Computed values

We ran r²SCAN+rVV10 on Fe3Se8 (R-3, rhombohedral) and found that its average volume per atom is 18 Å3/atom. We ran r²SCAN on BaSrAlSbO6 (F-43m, cubic) and found that its average volume per atom is 12 Å3/atom. We ran r²SCAN+rVV10 on Ca4P2O (I4/mmm, tetragonal) and found that its average volume per atom is 21 Å3/atom. When Hg2Mo2O7 (P2/c) is calculated with r²SCAN+U, the average volume per atom is 15 Å3/atom. We ran HSEsol on Bi2In2Te5 (Cm) and found that its average volume per atom is 33 Å3/atom. When NiTiTeO6 (P4_2nm, tetragonal) is calculated with r²SCAN+U, the average volume per atom is 11 Å3/atom. When NbVO5 (Pnma, orthorhombic) is calculated with r²SCAN, the average volume per atom is 16 Å3/atom. When L10 MnGa (P4/mmm) is calculated with revTPSS, the average volume per atom is 13 Å3/atom. We ran r²SCAN on Al5As2PSe3 (Pmm2, orthorhombic) and found that its average volume per atom is 24 Å3/atom. We ran r²SCAN on epsilon1-Cu3Ge (Pmmn, orthorhombic) and found that its average volume per atom is 12 Å3/atom. We ran r²SCAN on La11V12O36 (P1, triclinic) and found that its average volume per atom is 12 Å3/atom. When MgZn2S3 (Cmc2_1, orthorhombic) is calculated with r²SCAN+rVV10, the average volume per atom is 20 Å3/atom. When K2MnGe3O8 (R3m, rhombohedral) is calculated with HSE06, the average volume per atom is 14 Å3/atom. We ran r²SCAN on AlTa3O9 (P-6c2, hexagonal) and found that its average volume per atom is 19 Å3/atom. We ran HSE06 on colquiriite-type LiCaVF6 and found that its average volume per atom is 13 Å3/atom. When SiSe (Cmc21) is calculated with r²SCAN, the average volume per atom is 26 Å3/atom.